Calculations on a (210)-oriented TaRuAs surface [Pnma] with PET-MAD yield an E_ads(N2, molecular) (MLIP energies and geometries) of -0.60 eV. Calculations on PbCu2O2 [C2/c] with r²SCAN yield a magnetic moment per atom of 0.00 μB/atom.